DFT results

PBEsol run on Fe3Si4 (C2/m, #12), (0 1 0) surface plane, film 3.6 angstroms in thickness finished: surface energy = 2.11 J/m²
MACE-MPA-0 (machine-learned potential) run on AlV8Ge2 (C2/m, #12), (1 0 0) surface plane, film 10.8 angstroms in thickness finished: surface energy = 2.02 J/m²
r2SCAN run on WNb4Si3 (I4/mcm, #140), (1 0 1) surface plane, film 11.2 angstroms in thickness finished: surface energy = 2.39 J/m²
PBEsol run on Sc2TiO5 (Cmcm), (010) surface, 10.2 Å film finished: surface energy = 1.13 J/m²
r2SCAN run on CuBaSi (P213, #198), (0 0 1) surface plane, film 13.1 angstroms in thickness finished: surface energy = 0.77 J/m²
PET-OMat-S (machine-learned potential) run on MoCoP2 (P63/mmc, #194), (10-10) surface plane, film 14.2 angstroms in thickness finished: surface energy = 1.66 J/m²
LDA run on tetragonal HfO2, (1 0 1) surface plane, film 14.6 angstroms in thickness (remark: doubtful: it includes the strain energy of another functional's geometry) finished: surface energy = 1.50 J/m²
MS-PBEl run on IrFe3 (Pmmn, #59), (1 0 0) surface plane, film 8.0 angstroms in thickness (remark: doubtful: it includes the strain energy of another functional's geometry) finished: surface energy = 2.89 J/m²
HSE06 run on NiPt4Co (P4/mmm, #123), (1 0 1) surface plane, film 10.5 angstroms in thickness (remark: doubtful: it includes the strain energy of another functional's geometry) finished: surface energy = 1.82 J/m²
PBEsol run on HfNi7As2 (I4/mmm), (100) surface, 3.7 Å film finished: surface energy = 1.85 J/m²
r2SCAN+D3(BJ) run on TaTi8 (I4/mmm, #139), (1 0 0) surface plane, film 8.7 angstroms in thickness finished: surface energy = 2.41 J/m²
r2SCAN run on Sc5Sb4S (I4/mmm, #139), (1 1 0) surface plane, film 8.6 angstroms in thickness finished: surface energy = 0.52 J/m²
r2SCAN run on AlPtSc (Pnma, #62), (0 0 1) surface plane, film 11.3 angstroms in thickness finished: surface energy = 1.72 J/m²
PET-OMAD-S (machine-learned potential) run on NbTa2HfC4 (R3m, #160), (11-20) surface plane, film 6.3 angstroms in thickness finished: surface energy = 3.55 J/m²
PBEsol run on Zr8N2O3 (C2/m, #12), (1 1 0) surface plane, film 16.4 angstroms in thickness finished: surface energy = 2.14 J/m²
r2SCAN+SOC run on Ag2CaBa2S4 (C2/m, #12), (0 1 0) surface plane, film 6.1 angstroms in thickness (remark: doubtful: it includes the strain energy of another functional's geometry) finished: surface energy = 0.95 J/m²
PBEsol run on Zr3Al2 (P42/mnm), (100) surface, 15.2 Å film finished: surface energy = 2.03 J/m²
r2SCAN run on CeSi2 (I41/amd, #141), (1 1 0) surface plane, film 10.0 angstroms in thickness finished: surface energy = 1.00 J/m²
HSE06 run on CuPd2Hf (Pmmn, #59), (1 0 0) surface plane, film 4.5 angstroms in thickness (remark: doubtful: it includes the strain energy of another functional's geometry) finished: surface energy = 1.49 J/m²
r2SCAN+rVV10 run on PdRb2Cl3I (Amm2, #38), (1 1 0) surface plane, film 6.2 angstroms in thickness finished: surface energy = 0.26 J/m²
HSEsol run on Ga4V2Hf (I4/mmm, #139), (1 0 1) surface plane, film 8.0 angstroms in thickness (remark: doubtful: it includes the strain energy of another functional's geometry) finished: surface energy = 1.86 J/m²
r2SCAN+SOC run on Sc5TiAs6 (C2/m), (010) surface, 11.4 Å film (remark: doubtful: it includes the strain energy of another functional's geometry) finished: surface energy = 1.42 J/m²
r2SCAN+rVV10 run on SnAu (Pnma, #62), (1 0 0) surface plane, film 13.0 angstroms in thickness finished: surface energy = 0.90 J/m²
r2SCAN+SOC run on Nb4GeSe8 (F-43m, #216), (0 0 1) surface plane, film 5.2 angstroms in thickness (remark: doubtful: it includes the strain energy of another functional's geometry) finished: surface energy = 0.33 J/m²